inverse Heusler Mn2CoGe (No. 216); PBEsol+DMFT; largest paramagnetic-state d-shell local moment at long times 2.792 μB; largest instantaneous d-electron local moment 3.112 μB
Zn2SiF8 (No. 12), (100) surface, 8.7 Å film; PET-MAD-S 1.6 (machine-learned potential); surface energy σ 0.59 J/m2
perovskite strontium ferrate(IV), Rh_Sr, 1 in 7; r²SCAN; density of states within about 0.4 eV of the Fermi energy 0.194 states/eV per atom; DOS spin polarization near EF 10.24 %; net magnetic moment of the simulation cell (spin only) 28.69 μB; max. atomic spin moment ms 3.474 μB
LiCl2 (No. 2), (100) surface, 10.5 Å film; HISS; computed band gap 5.08 eV
Zr2TaGe6 (No. 21), (001) surface, 13.9 Å film; HISS; work function φ 3.67 eV
K5AuI4 (No. 139), (001) surface, 17.3 Å film; HSE06; surface energy σ 0.09 J/m2
In7GaS8 (No. 8); LDA (remark: doubtful: it includes the strain energy of another functional's geometry); E_f -0.64 eV atom⁻¹
Rh3Cu (No. 12), neutral Va_Rh (site 2 of 3), 32-atom cell, Cu-rich; optPBE-vdW (remark: doubtful: it includes the strain energy of another functional's geometry); defect formation energy 1.18 eV